compound  symmetry  system  theory  remark  result
beta-silicon nitride  P63/m  substitutional Al on the Si site paired with a N vacancy (AlSi–VN), on the N site with 3 Si neighbours at a mean 1.74 Å, net spin 1 μB at charge -1 and 0 μB at charge -2  r2SCAN  the pair isn't bound at some charges; such values missed their lab check  ΔE_rel at q = -1, initial geometry q = -2 0.86 eV; Huang–Rhys S of the final charge state -1 after a vertical transition at the geometry of charge state -2 15; ħω_eff, charge state q = -1, along the -1/-2 configuration coordinate 49 meV; ΔE_rel at q = -2, initial geometry q = -1 0.89 eV; Huang–Rhys S of the final charge state -2 after a vertical transition at the geometry of charge state -1 14; ħω_eff, charge state q = -2, along the -1/-2 configuration coordinate 53 meV
h-boron nitride  P63/mmc  substitutional C on the N site paired with H in an interstitial position (C_N–H_i), at the measured lattice, charge -1, spin 1/2, about C3v symmetry, nucleus: C with 1 H at 1.29 Å and 3 B at 1.51 Å, part of the defect, 1.29 Å from the atom with the most spin  HSE06  this charge is never the stable one  smallest-magnitude principal value of the ¹³C hyperfine tensor 91.6 MHz; intermediate-magnitude principal value of the ¹³C hyperfine tensor 91.6 MHz; largest-magnitude principal value of the ¹³C hyperfine tensor 103 MHz; core contribution to A_iso(¹³C) -0.73 MHz
Cu(P(CH3)3)Cp adsorbed on Al-terminated θ-CuAl2(001) precovered with 3.3 (Cp) per nm²  -  1.83 nm² cell  RPBE//rev-vdW-DF2  the same calculation in rev-vdW-DF2 missed its lab check on clean surfaces; the search may have missed a lower arrangement of the layer  formation energy (against Cu(P(CH3)3)Cp(g)) 0.49 eV
amorphous InGaZnO4  -  H atom (neighbours Zn at 1.70 Å (which has 4 O), Zn at 1.86 Å (4 O); nearest O at 2.69 and 2.71 Å) at an O vacancy holding one H (charge 0; as H on metal; the missing O was bonded to 1 In, 1 Ga and 2 Zn; nearest metals Zn at 2.0 Å, Zn at 2.0 Å, Ga at 2.5 Å, In at 2.6 Å and Ga at 3.3 Å)  LAK on r2SCAN geometries  a learned potential made the glass; this form is never the stable one in HSE06  spin-up minus spin-down s-electron count in the atomic PAW sphere 0.002 electrons
C-type yttrium(III) oxide  -  substitutional N on the O site paired with substitutional N on the O site (NO–NO), charge +2, C2 symmetry  PBEsol at r2SCAN's lattice  -  d(N–N) at the defect 1.276 angstrom
otherwise clean InN(10-10) surface  -  reaction SiH4(g) + NH2* → NH(SiH3)* + H2(g) (exchange with a surface group; the molecule's Si atom gives one of its own H atoms to the leaving group, and takes the surface's) at a surface In atom, a neighbouring N bears H, 1.61 nm² cell  r2SCAN+rVV10  the surface rearranged as it relaxed  ZPE correction to the reaction energy, separated reactants → separated products -0.18 eV
Ga vacancy near the pseudomorphic Al0.25Ga0.75N/GaN(0001) interface  -  1.0 Å into the Al0.25Ga0.75N from interface 2, the N face, (000-1), of GaN against Al0.25Ga0.75N, at a site bonded to 4 N  HISS  one site in one model; the same calculation in HSE06 missed its lab check  Hubbard U of the defect level, U_eff, with q = -1 as the middle charge state 0.60 eV; Hubbard U of the defect level, U_eff, with q = -2 as the middle charge state 0.41 eV
silicon  Fd-3m  Cd_Si at the perfect screw dislocation, Burgers vector 1/2⟨110⟩, line along ⟨110⟩, core structure: glide set, reconstructed with a double period, one defect per 15.4 Å of line  HSE06 on r2SCAN geometries  the same calculation in r2SCAN missed its lab check  Eb to the dislocation (Eb > 0 attractive), EF at midgap, q_core = 0, q_bulk = -1 1.32 eV; binding energy to the dislocation in charge state 0 (positive = attractive) 1.43 eV; binding energy to the dislocation in charge state -1 (positive = attractive) 1.11 eV
protolytic ligand substitution of Ga(CH3)3(g) with CH3C(O)OH(g) that produces Ga(CH3C(O)O)(CH3)2(g) and releases CH4(g)  -  -  PBE0-D3(BJ)//ωB97X-D3(BJ)  -  heat of reaction ΔH at 298 K -154.0 kJ mol⁻¹
fluorite calcium fluoride  -  substitutional La on the Ca site paired with substitutional Na on the Ca site (LaCa–NaCa), in its lowest form at each charge  DD-r2SCAN  the supercell may bias an open shell's anisotropy; not checked against measurements  min. slope of formation energy vs. (001) biaxial tensile strain across orientational variants of the defect, q = +1, EF = VBM -144 meV/%; largest (most positive) strain derivative of the formation energy among defect orientations, (001) biaxial tension, charge state +1, Fermi level at the valence band maximum -81 meV/%; strain derivative of the defect formation energy for uniaxial stress along [110] (tensile strain positive), charge state +1, EF at the VBM, minimum over defect orientations -44 meV/%; max ∂E_form/∂ε for [110] uniaxial stress, tension positive, maximum taken over orientations, charge state q = +1, εF = VBM -22 meV/%
a bilayer of GaSe-type GaInS2 (S-In-Ga-S from the bottom) on ZrS2 midway between AbC AbbA and AbC BccB stacking  -  sites lettered from the bottom, anions in capitals, strained to a common lattice  HSE06-D3(BJ) on r2SCAN+rVV10 geometries  not checked against measurements  electrostatic potential of the top vacuum region relative to the bottom one 442.2 mV
uncovered (110) face of molybdenum  -  band of the antisymmetric deformation of CH3 bonded to Mo and Si (mixed with the umbrella of CH3 bonded to N; the higher in wavenumber of 2 such; 2 modes per cell) at the reacting site after the step SiMe3(NMe2) → SiMe3* + NMe2*, 1.1 nm² cell  r2SCAN+rVV10  not checked against measurements; the product may have lower forms  infrared intensity per cell for polarization perpendicular to the surface 0.3 km/mol
regular near-interface Si–Si bond in SiO2/Si0.75Ge0.25(001) (Si0.75Ge0.25 pseudomorphic to Si)  -  1.6 Å into the Si0.75Ge0.25 from interface 1, total charge 0, reaction: Si-Si + H2S → Si-SH + H-Si  RPBE  one path at one site in one model; an end point may not be fully relaxed; the reactants have a lower arrangement; the products have a lower arrangement; not checked against measurements  ΔE_rxn 1.08 eV
rhombohedral InGaZnO4 (R3m) with Pb substituting for 25% of the Zn (3.1×10²¹ dopants per cm³)  -  crystal with Ga and Zn in separate layers, periodic array of neutral dopants, at the undoped r2SCAN lattice, site symmetry m, no spin-orbit coupling  HSE06 on r2SCAN geometries  not checked against measurements; the host is distorted throughout the cell; one dopant per cell can't show mixed charge states  no. of free carriers per dopant (host conduction or valence band) 0.00
interstitial chlorine in amorphous indium gallium zinc oxide (In:Ga:Zn = 10:1:1)  -  mean over sites  HSE06 + transition-state theory with r2SCAN prefactors  a learned potential made the glass; not checked against measurements; a lower hop is often missed; one hop doesn't show how mobile it is  lg of the lowest-barrier Cl migration-hop rate in s⁻¹, charge -1, at 100 °C -12.1; lg of the lowest-barrier Cl migration-hop rate in s⁻¹, charge -1, at 250 °C -4.8; lg of the lowest-barrier Cl migration-hop rate in s⁻¹, charge -1, at 400 °C -0.7
the aqueous cleavage of the Si-O bond of SiH2(GeH3)-OH (a cluster model of SiGe) by water (helped by H3PO4)  -  3 further explicit waters, etchant at 1 mol/L, associative path  r2SCAN-D4/SMD//B3LYP-D4  this method missed its lab check  Gibbs free energy of association of the separated reactants into the reactant complex at 25 °C 12.8 kJ mol⁻¹; G(adduct intermediate) − G(separated reactants) at 25 °C 59.8 kJ mol⁻¹; G_rel of the product complex (25 °C, reference: infinitely separated reactants) 12.0 kJ mol⁻¹